Computed values

1. HfZrO4 in Pc, no. 7, Mn at the Hf position, net spin 2 μB at charge +1 and 3 μB at charge 0: DD-r2SCAN (remark: the spin is unsure; may be a broken-symmetry spin state; such values missed their lab check) emission linewidth at 0 K for electron capture by the +1 charge state 0.51 eV
2. 4H-SiC, pair made of a missing C atom and As at the Si position, on the hexagonal site of C and the hexagonal site of Si, net spin 0 μB at charge +1 and 1 μB at charge 0: HISS (remark: such values missed their lab check) PL FWHM (0 K, hole capture, initial charge 0) 0.37 eV
3. alpha-quartz SiO2, Pt at the Si position, net spin 1 μB at charge +1 and 2 μB at charge 0: DFT-r2SCAN (remark: the spin is unsure; a lower electronic state was found; such values missed their lab check) emission linewidth at 0 K for electron capture by the +1 charge state 0.57 eV
4. diamond cubic Si in Fd-3m, no. 227, interstitial Ca, net spin 0 μB at charge +2 and 1 μB at charge +1: HISS (remark: such values missed their lab check) emission linewidth at 0 K for electron capture by the +2 charge state 0.05 eV, PL FWHM (0 K, hole capture, initial charge +1) 0.07 eV
5. w-AlN, Ca at the Al position, net spin 1 μB at charge 0 and 0 μB at charge -1: HISS (remark: such values missed their lab check) emission linewidth at 0 K for electron capture by the 0 charge state 0.58 eV
6. baddeleyite-type HfO2, pair made of interstitial H and La at the Hf position, net spin 1 μB at charge -1 and 0 μB at charge -2, in a metastable form at charge -1: DD-r2SCAN (remark: one charge is never the lowest (negative U); the host also self-traps holes; such values missed their lab check) PL FWHM (0 K, hole capture, initial charge -2) 0.50 eV
7. zinc-blende SiGe in F-43m, interstitial F, an ordered alloy, net spin 0 μB at charge +1 and 1 μB at charge 0: DD-r2SCAN (remark: the same atoms are lower as another defect; one charge is never the lowest (negative U); such values missed their lab check) emission linewidth at 0 K for electron capture by the +1 charge state 0.09 eV, PL FWHM (0 K, hole capture, initial charge 0) 0.17 eV
8. β-Si3N4, Ge at the N position, on the N site with 3 Si neighbours at a mean 1.73 Å, net spin 1 μB at charge 0 and 0 μB at charge -1, in a metastable form at charge -1: DFT-r2SCAN (remark: one charge is never the lowest (negative U); such values missed their lab check) PL FWHM (0 K, hole capture, initial charge -1) 0.58 eV